orthorhombic CsSrCl3 (No. 62) / DFT (PBE) / energy of formation: -2.36 eV/atom
Cu2Co9O11 (No. 2) / DFT (r2SCAN) / energy of formation: -1.00 eV/atom
La5Rh3Sb2 (I213), no spin / DFT (r2SCAN) / energy of formation: -0.94 eV/atom
LaPdAu (No. 62) / DFT (r2SCAN) / energy of formation: -0.89 eV/atom
NaBiO2 (No. 14) / DFT (r2SCAN) / energy of formation: -1.41 eV/atom
NaCuCr2Se4 (No. 160) / r²SCAN+rVV10 / energy of formation: -0.83 eV/atom
CuS (No. 216) / DFT (PBE) / energy of formation: -0.20 eV/atom; vs experimental value: CuS (hexagonal, P63/mmc): formation enthalpy -53 kJ/mol
Sc2Pt2Ga (No. 71) / DFT (r2SCAN) / energy of formation: -1.15 eV/atom